tetragonal Np$_3$Si$_2$ (space group P4/mbm)
functional: r2SCAN meta-GGA
Np 6d electron count per atom (filled states): 2.4
DOS-weighted average of E − E$_F$ over occupied Np 6d states: -2.05 eV
Np 5f electron count per atom (filled states): 4.1
DOS-weighted average of E − E$_F$ over occupied Np 5f states: -0.91 eV
Si 3p electron count per atom (filled states): 2.7
DOS-weighted average of E − E$_F$ over occupied Si 3p states: -2.31 eV

Cs3SnGe2Cl9 (space group P-3m1)
functional: r2SCAN+rVV10
Cs 5p electron count per atom (filled states): 6.0
occupied Cs 5p band centre relative to the VBM: -9.06 eV
Sn 5s electron count per atom (filled states): 1.9
occupied Sn 5s band centre relative to the VBM: -6.12 eV
Sn 5p electron count per atom (filled states): 1.4
Ge 4s electron count per atom (filled states): 1.9